First-principles data

## wurtzite aluminum nitride, pair made of a Hf atom occupying an Al lattice site and a Ge atom occupying an Al lattice site (Hf_Al–Ge_Al), charge -1, spin 1/2, about Cs symmetry, nucleus: N with 3 Al at 1.88 to 1.90 Å and 1 Ge at 2.00 Å, 4.11 Å from the atom with the most spin, mean of 2 alike
PBEsol on HSE06 geometries results
isotropic ¹⁴N hyperfine coupling a: 16.2 MHz
axial ¹⁴N hyperfine coupling b (A∥ = a + 2b): 1.42 MHz
quadrupole coupling eQVzz/h of ¹⁴N: 1.38 MHz
net spin on the atom (in its Voronoi cell): 0.032 electrons